According to ωB97M-V//r2SCAN+rVV10, the reaction N-[C6H12BO2]* + HfCl4 → N-HfCl3* + [C6H12BO2]Cl at a full inhibitor layer of pinacolborane (bound by HBpin + H* → BC6H12O2* + H2; 1.7 per nm²) on amorphous Si3N4 with 4.3 NH2 and 4.3 NH per nm² (1.16 nm² cell) (remark: not checked against measurements; an unconfirmed saddle; its edge-sharing tetrahedra may be unusually reactive; one patch of a glass that a learned potential made; the slab has a lower form) has a transition-state energy (relative to the separated reactants) of -0.19 eV and an activation barrier (from the adsorbed state) of 1.75 eV.

At the optB88-vdW//r2SCAN+rVV10 level, the reaction Mo(CO)6 → Mo(CO)5* + CO* at a full inhibitor layer of hexafluoroacetylacetone (enol) (bound by Hhfac → C5HO2F6* + ½ H2; 2.8 per nm²) on bare TiN(100) (1.78 nm² cell) (remark: not checked against measurements; from a constrained structure, not a true saddle) shows a transition-state energy (relative to the separated reactants) of 4.53 eV and a shift of the transition-state energy by the inhibitor (inhibited less uninhibited surface, each at its best site) of 5.35 eV.

At the transition-state theory on rev-vdW-DF2//r2SCAN+rVV10 level, bis(ethylcyclopentadienyl)ruthenium adsorbed on a full inhibitor layer of 1,3-diisopropylimidazol-2-ylidene (bound by IiPr → IiPr*; 1.3 per nm²), less one molecule per cell, on bare copper(111) (surface cell area 1.48 nm², p = 10 Pa) (remark: not checked against measurements; with estimated vibrations) shows a log10 of the equilibrium fractional coverage by the intact molecule, ignoring reactions (250 °C) of -5.3.

At the transition-state theory on optB88-vdW//r2SCAN+rVV10 level, tris(tert-butoxy)(hydroxy)silane adsorbed on a full inhibitor layer of (dimethylamino)trimethylsilane (bound by SiMe3(NMe2) → SiC5H14N* + ½ H2; 2.0 per nm²) on bare W(110) (1.48 nm² cell) (remark: not checked against measurements; with estimated vibrations) shows a Arrhenius activation energy of molecular desorption (250 °C) of 1.01 eV, a log10 of the rate constant of molecular desorption in s⁻¹ (150 °C) of 7.6, a log10 of the rate constant of molecular desorption in s⁻¹ (250 °C) of 9.9 and a log10 of the rate constant of molecular desorption in s⁻¹ (350 °C) of 11.5.